{"formula": "RuFeP2", "sg": "Pmc2_1", "xc": "r²SCAN", "magnetic moment [μB per atom]": 0.02}
{"formula": "ScHfRhCo", "sg": "F-43m", "case": "(110) surface, 4.5 Å film", "xc": "PBEsol", "magnetic moment [μB per atom]": 0.00}
{"formula": "MnFeGe(010) surface", "sg": "Pmmn", "case": "5.7 Å thick film", "xc": "HSE06", "magnetic moment [μB per atom]": 2.36}
{"formula": "ErNiC2", "sg": "Amm2", "xc": "HISS", "magnetic moment [μB per atom]": 0.76}
{"formula": "Fe3Ni5(11-20) surface", "sg": "R3m", "case": "6.2 Å thick film", "xc": "r²SCAN", "magnetic moment [μB per atom]": 1.59}
{"formula": "UCoAs2(100) surface", "sg": "P4/nmm", "case": "3.9 Å thick film", "xc": "r²SCAN", "magnetic moment [μB per atom]": 0.33}
{"formula": "EuIrSn2", "sg": "Cmcm", "case": "(001) surface, 7.5 Å film", "xc": "r²SCAN", "magnetic moment [μB per atom]": 1.75}
{"formula": "CoAg3Cu2(11-20) surface", "sg": "P3m1", "case": "6.8 Å thick film", "xc": "BEEF-vdW", "magnetic moment [μB per atom]": 0.29}